When t-phase Hf$_{0.5}$Zr$_{0.5}$O$_{2}$ (P42/nmc) with 18.8% Sc (cation-site basis) and 4.69% compensating O vacancies (O-site basis) (zero external stress, random alloy modelled by one Hf$_{13}$Zr$_{13}$Sc$_{6}$O$_{61}$ SQS) is calculated with HSE06 hybrid DFT (remark: not checked against measurements; the tetragonal cell is distorted, and is tetragonal only on average; nearer to cubic than to tetragonal), the calculated band gap (counting any defect levels) is 5.64 eV.
When tetragonal (P42/nmc) ZrO2 with Ga on 6.25% of the cation sites and compensating vacancies on 1.56% of the O sites (clamped to the polar phase's (001) plane at -2% biaxial strain, in its own lowest orientation, one quasi-random Zr30Ga2O63 cell) is calculated with HSE06 on r2SCAN+rVV10 geometries (remark: not checked against measurements), the calculated band gap (counting any defect levels) is 5.56 eV.
When the polar Pca2₁ phase of Hf$_{0.5}$Zr$_{0.5}$O$_{2}$ with 6.25 cat.% Te (zero stress, single Hf$_{15}$Zr$_{15}$Te$_{2}$O$_{64}$ SQS, lowest-energy unconstrained switching path found, 32 f.u. reversed) is calculated with HSE06 on r2SCAN+rVV10 geometries, the calculated band gap (at the transition state) is 4.54 eV.
We ran HSE06 on r2SCAN+rVV10 geometries on h-BN-like GaN with 18.8% Hf and 6.25% compensating vacancies on the cation sublattice, constrained to be planar (zero external stress, random alloy modelled by one Ga$_{36}$Hf$_{9}$N$_{48}$ SQS) (remark: this method missed its lab check) and found that its calculated band gap (counting any defect levels) is 2.68 eV.
When a CuInP2S6-type monolayer of CuInP2S6 (at -2% biaxial strain, relaxed from a polar start, dipole pointing up) is calculated with DFT (PBEsol) (remark: not checked against measurements), the calculated band gap is 1.81 eV.
We ran DFT (PBEsol) on polar orthorhombic (Pca21) HfO2 with La on 6.25% of the cation sites, compensating vacancies on 1.56% of the O sites and uncompensated vacancies on 3.12% of the O sites (stress-free, one quasi-random Hf30La2O61 cell) (remark: not checked against measurements) and found that its calculated band gap (counting any defect levels) is 0.38 eV.
We ran r2SCAN+rVV10 on monoclinic (P21/c) ZrO2 with Mg on 3.12% of the cation sites and compensating vacancies on 1.56% of the O sites (clamped to the polar phase's (111) plane at +3% biaxial strain, in its own lowest orientation, one quasi-random Zr31MgO63 cell) (remark: not checked against measurements) and found that its calculated band gap (counting any defect levels) is 4.07 eV.
We ran DD-PBE0 on r2SCAN+rVV10 geometries on SrTiO$_{3}$ perovskite (strained (111) film, lattice-matched in plane to SrVO$_{3}$, P$\bar{1}$ structure) (remark: not checked against measurements) and found that its calculated band gap is 3.40 eV.
We ran HSE06 on r2SCAN+rVV10 geometries on the antipolar Pbca phase of Hf$_{0.5}$Zr$_{0.5}$O$_{2}$ with 6.25% of the cations replaced by Gd, another 3.12% by Si and 1.56% of the O atoms removed for charge compensation (zero external stress, random alloy modelled by one Zr$_{15}$Hf$_{14}$Gd$_{2}$SiO$_{63}$ SQS) (remark: not checked against measurements; 4f levels left out) and found that its calculated band gap (counting any defect levels) is 5.48 eV.
We ran HSE06 on r2SCAN+rVV10 geometries on baddeleyite-type TiO2 with 4 Hf for Ti in 8 formula units (one quasi-random cell, stress-free, space group P1) (remark: not checked against measurements; functionals give different forms of the baddeleyite-type cell; the baddeleyite-type cell's phonons weren't tested) and found that its calculated band gap is 4.62 eV.
We ran r2SCAN+rVV10 on Ca-substituted Pbca Hf$_{0.5}$Zr$_{0.5}$O$_{2}$ (antipolar orthorhombic), Ca/(all cations) = 3.12%, compensating O vacancy site fraction = 1.56% (-3% biaxial strain relative to the polar phase's (111) plane, lowest-energy orientation for this phase, one Zr$_{16}$Hf$_{15}$CaO$_{63}$ SQS cell) (remark: not checked against measurements) and found that its calculated band gap (counting any defect levels) is 4.34 eV.
When tetragonal (P42/nmc) ZrO2 (clamped to the polar phase's (001) plane at -1% biaxial strain, in its own lowest orientation) is calculated with DFT-LDA (remark: not checked against measurements), the calculated band gap is 4.02 eV.
When ZrCa$_{2}$O$_{4}$ [Pbca, No. 61] is calculated with HSE06 on r2SCAN+rVV10 geometries, the calculated band gap is 5.60 eV.
We ran rev-vdW-DF2 on a WS$_{2}$ monolayer on a polar CuInP$_{2}$S$_{6}$ monolayer ((2×2)/(1×1) heterostructure, polar layer lattice-matched by strain and polarized away from the WS$_{2}$ on its Cu-free face) (remark: not checked against measurements) and found that its calculated band gap is 0.65 eV.
We ran DD-PBE0 on r2SCAN+rVV10 geometries on rutile TiO2 with 4 interstitial H and 1 Ti vacancy in 16 formula units (lowest arrangement found, stress-free, space group C2/m) (remark: not checked against measurements) and found that its calculated band gap is 3.27 eV.
When the 180° domain wall on (11-20) in wurtzite ZnS (the armchair inversion boundary, at -4% biaxial strain across the polar axis) is calculated with r2SCAN+rVV10 (remark: not checked against measurements; small changes of the gap are unreliable), the calculated band gap (of a single domain, on the supercell's k-mesh) is 2.67 eV, the calculated band gap (with the walls, on the supercell's k-mesh) is 2.76 eV, the ΔE$_{VBM}$ relative to a single domain is 0.01 eV and the conduction band edge energy referenced to the single-domain conduction band edge is 0.09 eV.
We ran HSE06 on r2SCAN+rVV10 geometries on polar orthorhombic (Pca21) HfO$_{2}$ with Nb on 6.25% of the cation sites and N on 3.12% of the anion sites (no applied stress, one quasirandom Hf$_{30}$Nb$_{2}$O$_{62}$N$_{2}$ supercell, single-domain homogeneous reversal by way of the T phase (P4_2/nmc)) (remark: the tetragonal structure is distorted) and found that its calculated band gap (at the transition state) is 4.80 eV.
We ran HSE06 on r2SCAN+rVV10 geometries on a 4-layer stack of WSe2 in AbA CaC AbA BcB stacking (sites lettered from the bottom, anions in capitals) (remark: not checked against measurements) and found that its calculated band gap is 1.69 eV.
We ran HSE06 on r2SCAN+rVV10 geometries on Nb,N-codoped t-HfO$_{2}$ (P42/nmc) with 3.12% Nb on the cation sublattice and 1.56% N on the anion sublattice (zero external stress, random alloy modelled by one Hf$_{31}$NbO$_{63}$N SQS) (remark: not checked against measurements) and found that its calculated band gap (counting any defect levels) is 4.90 eV.
When rutile TiO2 with 2 Ce for Ti in 8 formula units (one quasi-random cell, stress-free, space group P1) is calculated with DD-PBE0 on r2SCAN+rVV10 geometries (remark: not checked against measurements; the rutile cell is partly reconstructed), the calculated band gap is 2.94 eV.
When layered hexagonal (held flat) AlN with Gd on 8.33% of the cation sites (clamped to the wurtzite phase's (0001) plane at -1% biaxial strain, one quasi-random Al44Gd4N48 cell) is calculated with HSE06 on r2SCAN+rVV10 geometries (remark: this method missed its lab check; 4f levels left out), the calculated band gap (counting any defect levels) is 3.67 eV.
We ran HSE06 on r2SCAN+rVV10 geometries on tetragonal (P42/nmc) ZrO2 with Lu on 3.12% of the cation sites and Nb on 3.12% of the cation sites (stress-free, one quasi-random Zr30LuNbO64 cell) (remark: not checked against measurements) and found that its calculated band gap (counting any defect levels) is 4.96 eV.
We ran HSE06 on r2SCAN+rVV10 geometries on the 180° polarization domain wall on (21$\bar{3}$0) in wurtzite-structure CdSe (array of kinks spaced 2.5 cells apart on an IDB*, wall moves as the kinks move, +3% equibiaxial strain in the (0001) plane) (remark: not checked against measurements; small changes of the gap are unreliable) and found that its calculated band gap (of a single domain, on the supercell's k-mesh) is 1.37 eV, its calculated band gap (with the walls, on the supercell's k-mesh) is 1.37 eV, its ΔE$_{VBM}$ relative to a single domain is 0.02 eV and its conduction band edge energy referenced to the single-domain conduction band edge is 0.02 eV.
When HfO$_{2}$ with the monoclinic P21/c structure and dual cation substitution by Y (6.25%) and Ta (6.25%) (zero external stress, random alloy modelled by one Hf$_{28}$Y$_{2}$Ta$_{2}$O$_{64}$ SQS) is calculated with HSE06 hybrid DFT (remark: not checked against measurements), the calculated band gap (counting any defect levels) is 5.25 eV.
We ran HSE06 on r2SCAN+rVV10 geometries on Ti-doped tetragonal HfO$_{2}$ (P42/nmc) with 6.25% of the cation sites substituted (-2% biaxial strain relative to the polar phase's (001) plane, lowest-energy orientation for this phase, one Hf$_{30}$Ti$_{2}$O$_{64}$ SQS cell) (remark: not checked against measurements; the tetragonal cell is distorted, and is tetragonal only on average) and found that its calculated band gap (counting any defect levels) is 5.20 eV.
We ran HSE06 on r2SCAN+rVV10 geometries on non-polar orthorhombic (Pbcn) HfO$_{2}$ where Mo fills 12.5% and charge-compensating vacancies fill 6.25% of the cation sites (zero external stress, random alloy modelled by one Hf$_{26}$Mo$_{4}$O$_{64}$ SQS) (remark: not checked against measurements) and found that its calculated band gap (counting any defect levels) is 3.73 eV.
When Al-doped α-PbO$_{2}$-type TiO$_{2}$ (2 Al_Ti + 1 V_O per 12 f.u.) (most favorable arrangement found, P1 symmetry, no external stress) is calculated with HSE06 on r2SCAN+rVV10 geometries (remark: not checked against measurements; the α-PbO2-type cell's phonons weren't tested), the calculated band gap is 4.33 eV.
We ran DFT (PBEsol) on layered hexagonal (held flat) GaN with La on 33.3% of the cation sites (stress-free, one quasi-random Ga32La16N48 cell) (remark: the same calculation in HSE06 missed its lab check) and found that its calculated band gap (counting any defect levels) is 0.88 eV.
When t-phase ZrO$_{2}$ (P42/nmc) with 6.25% Co (cation-site basis) and 3.12% compensating O vacancies (O-site basis) (zero external stress, random alloy modelled by one Zr$_{30}$Co$_{2}$O$_{62}$ SQS) is calculated with HSE06 hybrid DFT (remark: not checked against measurements), the calculated band gap (counting any defect levels) is 4.68 eV.
When Al$_{0.67}$Sc$_{0.33}$N:Mg,O (rock salt, Mg cation fraction 4.17%, O anion fraction 4.17%) (zero external stress, random alloy modelled by one Al$_{30}$Sc$_{16}$Mg$_{2}$N$_{46}$O$_{2}$ SQS) is calculated with DFT (PBEsol) (remark: the same calculation in HSE06 missed its lab check), the calculated band gap (counting any defect levels) is 1.34 eV.
When AlN (wurtzite), B content 16.7% of cation sites ((0001) epitaxial film, 0% biaxial strain, alloy modeled by one Al$_{40}$B$_{8}$N$_{48}$ SQS) is calculated with HSE06 on r2SCAN+rVV10 geometries (remark: this method missed its lab check), the calculated band gap (counting any defect levels) is 5.76 eV.
When rocksalt MgO with 4 Mg replaced by Be in a supercell of 16 formula units (one special quasirandom structure, (001) epitaxial film, biaxial misfit strain +1%, P1) is calculated with r2SCAN+rVV10 (remark: not checked against measurements), the calculated band gap is 5.43 eV.